Calculated properties

Hf on Zr's site in amorphous Cu50Zr50, mean over sites; PBEsol on r2SCAN geometries (remark: not checked against measurements; a learned potential made the glass; only 1 site gave a value); E_sub (vs. bulk Hf and bulk Zr) 0.01 eV
S in place of one Si atom in the top plane of the Ni/Si-terminated NiSi(010) surface, axes b < a < c; BEEF-vdW on rescaled rev-vdW-DF2 geometries (remark: the same calculation in rev-vdW-DF2 missed its lab check on pure metals); substitution energy ΔE_sub (S reservoir: H2S gas minus H2, Si reservoir: solid Si) -0.70 eV; E_seg (vs. equivalent site 5.0 Å deep, negative when this site is preferred) -1.78 eV
Ru(10-10) with one Ru atom 3.0 Å below the surface replaced by Rh; r2SCAN+rVV10 on rescaled rev-vdW-DF2 geometries (remark: the same calculation in rev-vdW-DF2 missed its lab check on pure metals); substitution energy E_sub (Rh on the Ru site, elemental solid reference states) 0.04 eV; E_seg (vs. equivalent site 4.6 Å deep, negative when this site is preferred) 0.10 eV
Si/Ti-terminated (131) surface of C54-type TiSi2 containing one Ni-on-Ti point defect 0.6 Å deep, axis convention a < b < c; r2SCAN+rVV10 on rescaled rev-vdW-DF2 geometries (remark: the same calculation in rev-vdW-DF2 missed its lab check on pure metals); E_sub (Ni replacing Ti, vs. solid Ti and FM solid Ni) 1.03 eV; E_seg (vs. equivalent site 4.6 Å deep, negative when this site is preferred) -0.92 eV
Ir in place of one Si atom in the top plane of the Si/Ti-terminated Ti5Si3(0001) surface; BEEF-vdW on rescaled rev-vdW-DF2 geometries (remark: the same calculation in rev-vdW-DF2 missed its lab check on pure metals); substitution energy E_sub (Ir on the Si site, elemental solid reference states) 0.47 eV
Pd_Hf in a-Hf41Si11N48, averaged over the different sites; RPBE on r2SCAN geometries (remark: not checked against measurements; a learned potential made the glass); E_sub (vs. bulk Pd and bulk Hf) 2.40 eV
Ni_Si in TiSi(210) (top surface layer, Si/Ti-terminated), lattice parameters b < c < a; r2SCAN+rVV10 on rescaled rev-vdW-DF2 geometries (remark: the same calculation in rev-vdW-DF2 missed its lab check on pure metals); E_sub (Ni replacing Si, vs. solid Si and FM solid Ni) 2.04 eV; E_seg (vs. equivalent site 5.0 Å deep, negative when this site is preferred) 1.10 eV
Mo(111) with one Mo atom 5.2 Å below the surface replaced by Ag; r2SCAN+rVV10 on rescaled rev-vdW-DF2 geometries (remark: the same calculation in rev-vdW-DF2 missed its lab check on pure metals); substitution energy E_sub (Ag on the Mo site, elemental solid reference states) 2.35 eV
substitutional Ru on the Ta site 0.9 Å below the N-terminated ε-TaN(10-11) surface; RPBE on rescaled rev-vdW-DF2 geometries (remark: the same calculation in rev-vdW-DF2 missed its lab check on pure metals); substitution energy E_sub (Ru on the Ta site, elemental solid reference states) 1.97 eV; E_seg (vs. equivalent site 3.3 Å deep, negative when this site is preferred) -0.88 eV
one Ta atom replacing one Al atom 5.7 Å under the Al-terminated (100) face of NiAl; BEEF-vdW on rescaled rev-vdW-DF2 geometries (remark: the same calculation in rev-vdW-DF2 missed its lab check on pure metals; the clean slab may be magnetic); substitution energy E_sub (Ta on the Al site, elemental solid reference states) 1.55 eV
substitutional Pd replacing one Ti atom at a depth of 4.2 Å beneath the TiN(100) surface; BEEF-vdW on rescaled rev-vdW-DF2 geometries (remark: the same calculation in rev-vdW-DF2 missed its lab check on pure metals); substitution energy E_sub (Pd on the Ti site, elemental solid reference states) 6.05 eV
Sb in place of one Mo atom 1.2 Å below the Si-terminated hexagonal MoSi2(10-11) surface, Sb relaxes off the site; BEEF-vdW on rescaled rev-vdW-DF2 geometries (remark: the same calculation in rev-vdW-DF2 missed its lab check on pure metals; metastable, as the impurity lies lower away from the site); ΔE for host + SbH3(g) → host with Sb in place of one Mo + 3/2 H2(g) + Mo(s) 0.33 eV; E_seg (vs. equivalent site 4.6 Å deep, negative when this site is preferred) -4.30 eV